Simulation summary

r²SCAN+D3 predicts that cubic RbBH4 [F-43m] has a formation energy of -0.46 eV/atom. Experimentally, RbBH4 (Fm-3m) has a formation enthalpy of -59 kcal/mol.
revTPSS predicts that NaInO2 [R-3m] has a formation energy of -1.69 eV/atom.
optB86b-vdW predicts that MgCu2-type ScAl₂ has a formation energy of -0.50 eV/atom. Experiment gives ScAl2 (Fd-3m) a formation enthalpy of -141.6 kJ/mol (reaction calorimetry).
BLYP gives C15 CsBi₂ a formation energy of -0.25 eV/atom.